Calculated properties

Formula, Symmetry, System, Method, Remark, Result
beta-Si3N4, P63/m, "interstitial P, charge +2, 1 unpaired electron, no free-carrier scattering, 1e20 defects/cm³, averaged over directions", r2SCAN + T-matrix and Boltzmann transport, this method missed its lab check on dopants that give free carriers; the defect's scattering is probably a little low; leaves out scattering by the defect's spin or reorientation; this method makes the pure crystal's conductivity far too high, lattice thermal conductivity κL at 300 K for a boundary mean free path of 20 nm 18.9 W m⁻¹ K⁻¹; lattice thermal conductivity κL at 300 K for a boundary mean free path of 100 nm 38.4 W m⁻¹ K⁻¹; lattice thermal conductivity κL at 300 K for a boundary mean free path of 1000 nm 67.2 W m⁻¹ K⁻¹
"hydroxylated α-Al₂O₃(11̄02) (terminal OH: 4.1 per nm², bridging OH: 4.1 per nm²)", -, "ordered monolayer of the silanetriol C10H7F17O3Si (O-H* + R-Si(OH)3 → O-Si(OH)2R* + H2O, R = 1H,1H,2H,2H-perfluorodecyl), 2.74 molecules per nm², 2 per cell", rev-vdW-DF2, this kind of calculation missed its lab check; such changes were mostly too negative; the silanes aren't cross-linked, "work function shift ΔΦ on coating (vacuum-level step, excluding band bending) 0.93 eV"
amorphous In-Ga-O with In:Ga = 1:1, -, "O atom (bonded to 2 In and 1 Ga; 3.55 Å from the defect) at an O vacancy with one H 4.3 Å away (charge -1; as H on metal; the missing O was bonded to 1 In and 2 Ga; the metals nearest to the vacant site are Ga at 1.6 Å, Ga at 1.7 Å, In at 1.8 Å, Ga at 2.7 Å and Ga at 4.2 Å)", r2SCAN, "not checked against measurements; a learned potential made the glass; metals trap two of the electrons, and in HSE06 such forms are almost never as stable as charge +1; without the cell's charged background, about 0.2 eV higher per unit of positive charge; with the core hole its sign may differ", initial-state O 1s core-level binding energy shift relative to the O average in the defect-free film -0.19 eV; defect-induced initial-state shift in the O 1s binding energy of the same atom 0.01 eV
tantalum nitride, P6̄m2, Be diffusing interstitially, r2SCAN, not checked against measurements, "in-plane migration barrier, (001) plane 4.45 eV; upper-bound activation energy for migration in three dimensions 5.60 eV; highest saddle-point energy along the Be diffusion path relative to bulk Be 7.71 eV"
Nb₄N₃ (niobium nitride), I4/mmm, "V_N–B complex, the lowest of the inequivalent N sites, B next to 6 Nb, including the vacancy's formation, B taken from B2H6 with release of H2, removed N referred to the pure element", r2SCAN, not checked against measurements; a site further from the vacancy may bind it more, solution energy without ZPE correction 1.85 eV; heat of solution with zero-point correction 1.54 eV
NbOI₂-structured monolayer HfOI₂, -, relaxed from a polar start, r2SCAN, the same calculation in r2SCAN+rVV10 missed its lab check; it has no polar well, metal off-centring along the M–O chain axis 0.000 Å
a-InGaZnO₄ obtained at a quenching rate of 3 K ps⁻¹, -, "O atom (bonded to 1 In, 1 Ga and 1 Zn; 2.80 Å from the defect) at an O vacancy with one H 2.4 Å away (charge -1; as H on metal; the missing O was bonded to 2 Ga and 1 Zn; the metals nearest to the vacant site are Zn at 1.4 Å, Ga at 1.4 Å, Ga at 2.0 Å, Zn at 3.4 Å and Zn at 3.7 Å)", r2SCAN, "such values missed their lab check; a learned potential made the glass; it may ionize in a larger cell; metals trap two of the electrons, and in HSE06 such forms are almost never as stable as charge +1", ¹⁷O C_Q 5.50 MHz; asymmetry parameter of the nuclear quadrupole interaction 0.03
gaseous SnEt, -, name: ethyltin, G0W0@ωB97X-D3(BJ)//ωB97X-D3(BJ), not checked against measurements, "IE of occupied level 1, numbered from the top with degenerate levels merged 6.7 eV; IE of occupied level 2, numbered from the top with degenerate levels merged 8.5 eV; IE of occupied level 3, numbered from the top with degenerate levels merged 8.8 eV; IE of occupied level 4, numbered from the top with degenerate levels merged 12.6 eV; IE of occupied level 5, numbered from the top with degenerate levels merged 12.9 eV; IE of occupied level 6, numbered from the top with degenerate levels merged 13.2 eV"
Ga₇AlAs₈ (gallium aluminum arsenide), F4̄3m, "substitutional C on the Al site, an ordered alloy", HSE06, "spin-orbit coupling matters here, and is left out; a charge may not be stable; this method missed its lab check", (+/0) thermodynamic transition level above the valence band edge 1.18 eV; (+/0) thermodynamic transition level below the conduction band edge 0.30 eV; (0/-) thermodynamic transition level above the valence band edge 1.30 eV; (0/-) thermodynamic transition level below the conduction band edge 0.19 eV
first transition state in the aqueous cleavage of the Si-O bond of Si(NH2)2(OH)-OSiH3 (a cluster model of silicon oxynitride) by HF2⁻ with NH4⁺, -, "3 further explicit waters, etchant at 1 mol/L, its parts already together, associative path; at this point: Si-F forms", ωB97M-V/SMD//B3LYP-D4, -, Wiberg bond index (WBI) for the Si-O bond to the departing group 0.71; IAO atomic charge at the Si centre 1.87 e; charge of the departing O atom in the intrinsic atomic orbital basis -1.02 e; bond order (Wiberg) of the nascent Si–F bond 0.14
β-Ga₂O₃(2̄01) capped with amorphous Al₂O₃, -, Ga atom (bonded to 4 O at 1.81 to 1.95 Å; 2.4 Å from the defect's centre; 4.0 Å into the β-Ga2O3 from the interface) at interstitial H (charge +1; 4.0 Å into the β-Ga2O3 from the interface) in a stack, HSE06, one small model of the interface; the glass has partly ordered, IAO atomic charge of gallium in the electronic ground state 1.16 e
Si₀.₅Ge₀.₅(100)(2×1) with two H per dimer (one on each atom), -, "etch step (*Si)SiH3 → *SiH + SiH2(g) (SiH2 leaving; once the site has reacted with 2 H2), at the Si that starts bonded to H at 1.48, H at 1.49, H at 1.49 and Si at 2.35 Å, whose 1.48 Å bond breaks, whose 2.35 Å bond breaks, 1.22 nm² cell", HSE06-D3(BJ)//r2SCAN+rVV10, "its k-points omit Γ, so the gap may be too wide; one random arrangement of the alloy", theoretical initial thin-slab band gap including surface states 2.21 eV; vacuum-aligned HOMO level of the starting slab -5.30 eV; lowest unoccupied orbital energy of the initial slab on the absolute vacuum scale -3.10 eV
a layer of atomic F on the Si-terminated hexagonal MoSi2(10-11) surface, -, 5.6 F atoms/nm², rev-vdW-DF2, this method missed its lab check on pure metals, "E_ads per F atom vs. gas-phase HF − ½ H₂, negative when exothermic -1.26 eV"
wurtzite-structure ZnS, -, "stress-free, uniform polarization reversal through the layered hexagonal structure", r2SCAN+rVV10, this method missed its lab check; real films switch at far lower fields, "intrinsic coercive field from the maximum slope of the switching path, forward 34.1 MV/cm; homogeneous-switching coercive field from the path's steepest slope, backward 33.9 MV/cm"
reaction Rh(EtCp)(CO)2* → Rh(cyclo[C(CHCH3)CHCHCHCH])(CO)2* + H* on Rh(111) precovered with 7.6 CO per nm², -, 1.57 nm² cell, harmonic transition-state theory on rev-vdW-DF2, "this method missed its lab check on clean surfaces' barriers; may be too fast, as any rise to the separated fragments isn't counted", log10 of the forward rate coefficient in s⁻¹ at 200 °C 6.8; log10 of the forward rate coefficient in s⁻¹ at 300 °C 7.7; log10 of the forward rate coefficient in s⁻¹ at 400 °C 8.4
unsupported 2-cation-layer (001) slab cleaved from ferroelectric o-ZrO₂ (Pca21), -, "polar axis c, with 2 H2O taken up on each face per 27 Å² cell", LDA on r2SCAN+rVV10 geometries, not checked against measurements; it may have no barrier to the lower form; sensitive to the arrangement of H; only metastable, electron potential energy in vacuum outside the positive polar surface minus that outside the negative one -0.20 eV